Simulation summary

compound & symmetry & case & method & remark & result \\
\hline
cubic copper & Fm$\bar{3}$m, cubic & Ga randomly substituted for Cu, 12.0 defects per 100 lattice sites, static lattice, directionally averaged & PBEsol + Kubo-Greenwood & - & ρ$_{res}$ 8.8 μΩ cm; ratio of residual resistivity ρ$_{0}$ to defect content 0.73 μΩ cm per % of sites \\
cubic nickel monoaluminide & Pm$\bar{3}$m, cubic & W randomly substituted for Al, 2.8 defects per 100 lattice sites, i.e. 6% of the Al sublattice, static lattice, directionally averaged & PBEsol + Kubo-Greenwood & - & ρ$_{res}$ 47.8 μΩ cm; ratio of residual resistivity ρ$_{0}$ to defect content 17 μΩ cm per % of sites \\
Ru & P63/mmc & randomly placed Ni atoms on Ru sites, 12.0 per 100 lattice sites, atoms at rest, averaged over directions & r2SCAN + Kubo-Greenwood on PBEsol geometries & - & ρ$_{res}$ 28.4 μΩ cm; ratio of residual resistivity ρ$_{0}$ to defect content 2.4 μΩ cm per % of sites \\
orthorhombic zirconium disilicide & Cmcm, orthorhombic & Zr randomly substituted for Si, 11.8 defects per 100 lattice sites, i.e. 18% of the Si sublattice, static lattice, directionally averaged & r2SCAN + Kubo-Greenwood on PBEsol geometries & the lattice partly rebuilt itself on relaxing; a cell changed shape, which a film might not allow & ρ$_{res}$ 204 μΩ cm; ratio of residual resistivity ρ$_{0}$ to defect content 17 μΩ cm per % of sites \\
a-Ni$_{60}$Al$_{15}$C$_{25}$ & - & melt-quenched, ferromagnetic initial moments, static lattice, two-current model & LDA + Kubo-Greenwood on PBEsol geometries & the same calculation in PBEsol missed its lab check on glasses; some light atoms bonded to each other; a learned potential made the glass & residual dc resistivity 187 μΩ cm \\
PtAl & P213 & antisite disorder, long-range order parameter 0.00, where 1 is ordered and 0 random, atoms at rest, averaged over directions & LDA + Kubo-Greenwood on PBEsol geometries & not checked against measurements; the lattice partly rebuilt itself on relaxing; a cell changed shape, which a film might not allow; not fully relaxed & ρ$_{res}$ 132 μΩ cm \\
CuAl2 & I4/mcm & randomly placed Rh atoms on Cu sites, 2.9 per 100 lattice sites, or 9% of the Cu sites, atoms at rest, averaged over directions & LDA + Kubo-Greenwood on PBEsol geometries & - & ρ$_{res}$ 8.3 μΩ cm; ratio of residual resistivity ρ$_{0}$ to defect content 2.9 μΩ cm per % of sites \\
cubic Al$_{2}$La & Fd$\bar{3}$m, cubic & antisite mixing between the sublattices, long-range order parameter S = 0.01, with 1 fully ordered and 0 fully disordered, static lattice, directionally averaged & PBEsol + Kubo-Greenwood & not checked against measurements; the lattice partly rebuilt itself on relaxing; a cell changed shape, which a film might not allow; not fully relaxed & ρ$_{res}$ 151 μΩ cm \\
TiSi2 & Fddd & randomly placed Mg atoms on Ti sites, 11.9 per 100 lattice sites, or 36% of the Ti sites, atoms at rest, averaged over directions & LDA + Kubo-Greenwood on PBEsol geometries & - & ρ$_{res}$ 108 μΩ cm; ratio of residual resistivity ρ$_{0}$ to defect content 9.1 μΩ cm per % of sites \\
HfN & Fm-3m & randomly placed Cu atoms on Hf sites, 12.0 per 100 lattice sites, or 24% of the Hf sites, atoms at rest, averaged over directions & r2SCAN + Kubo-Greenwood on PBEsol geometries & the cells have too few levels near the Fermi level for a sure extrapolation; the lattice partly rebuilt itself on relaxing; not fully relaxed & ρ$_{res}$ 220 μΩ cm; ratio of residual resistivity ρ$_{0}$ to defect content 18 μΩ cm per % of sites \\
cubic aluminum & Fm$\bar{3}$m, cubic & W randomly substituted for Al, 2.9 defects per 100 lattice sites, static lattice, directionally averaged & PBEsol + Kubo-Greenwood & - & ρ$_{res}$ 20.0 μΩ cm; ratio of residual resistivity ρ$_{0}$ to defect content 6.9 μΩ cm per % of sites \\
orthorhombic nickel monosilicide & Pnma, orthorhombic & Al randomly substituted for Si, 12.0 defects per 100 lattice sites, i.e. 24% of the Si sublattice, static lattice, directionally averaged & PBEsol + Kubo-Greenwood & over 15% unsure, as the sampled cells differ; the extrapolation to zero broadening is over 20% unsure; a cell changed shape, which a film might not allow & ρ$_{res}$ 20.4 μΩ cm; ratio of residual resistivity ρ$_{0}$ to defect content 1.7 μΩ cm per % of sites \\